Simulation summary

MnNbO4 in P-1; DFT-r2SCAN; ΔE$_f$ -2.6 eV/atom
Li$_3$Fe$_4$Se$_4$ in Cmm2, no. 35; DFT-r2SCAN; ΔE$_f$ -0.5 eV/atom
Rb$_3$LaSb$_2$ in Ibam, no. 72; r2SCAN+rVV10; ΔE$_f$ -0.8 eV/atom
RhNbO$_4$ in Cmm2, no. 35; DFT-r2SCAN; ΔE$_f$ -2.0 eV/atom